DFT results

AgP2BiSe6 [R-3, No. 148], 2D sheet, layer count 1 by HSE06@PBE (remark: doubtful) => ionization energy 6.18 eV
strontium carbonate [Ama2, No. 40] by PBEsol => lowest optical phonon frequency at Γ (imaginary shown as negative) 55.11 cm^-1
Sc4ZrAg5 [P4/mmm] by PBEsol => formation enthalpy -0.24 eV/atom
Ga2NiFe4 [R-3m, No. 166], neutral carbon in an interstitial position, pure-element reservoirs, 28-atom supercell by PET-OMat-S (machine-learned potential) => E_form 1.43 eV
Ag2SrTe2 [P-3m1, No. 164], (11-20) facet, thickness t = 13.9 Å by HISS (remark: doubtful: it includes the strain energy of another functional's geometry) => γ_surf 0.39 J/m2
SrPdTe [I41md], (110) surface, 14.1 Å film by r2SCAN+rVV10 => electron affinity χ 3.18 eV
Y2S2Se [Immm, No. 71], (100) facet, thickness t = 12.0 Å by HSEsol (remark: doubtful: it includes the strain energy of another functional's geometry) => γ_surf 1.05 J/m2
Ag3MnS4 [I-42m, No. 121], (100) facet, thickness t = 5.6 Å by HSE12s => total magnetic moment per atom 0.25 Bohr magnetons per atom
Ga3Pd2Y2 [C2/m, No. 12], neutral palladium on the yttrium site, pure-element reservoirs, 28-atom supercell by PET-OMat-S (machine-learned potential) => E_form 1.32 eV
Cs3La3Te5S [Cm] by HSE06 => density ρ 4.907 g/cm³, average nearest-neighbor distance 3.260 Å, lattice constant a 8.118 Å, cell parameter along the b axis 14.06 Å, unit-cell parameter c 9.223 Å, interaxial angle β in the conventional cell 107.2 deg
AuNa2RbO2 [Pnnm, No. 58], (100) facet, thickness t = 11.2 Å by LDA => electron affinity χ 2.31 eV
Pt4Rh3Ru2 [C2/m, No. 12], (100) facet, thickness t = 21.8 Å by BEEF-vdW => work function φ 5.25 eV
Ni4Ti3 [R-3, No. 148], zirconium substituting for nickel (8-fold site), dopant: Zr, 6.25% by AM05 => mean density of states in a window of roughly ±0.4 eV centred on E_F 0.994 states/eV per atom
cadmium indium oxide [I41/amd, No. 141], magnesium substituting for cadmium, substitution level 1/4 by r²SCAN => substitutional energy -2.94 eV
ZnAgCuSr2 [Cm, No. 8] by MACE-MPA-0 (machine-learned potential) => incompressibility 29 GPa
Zn3AuCa [C2/c, No. 15], neutral gold monovacancy, 30-atom supercell by optB88-vdW => mean density of states in a window of roughly ±0.4 eV centred on E_F 0.452 states/eV per atom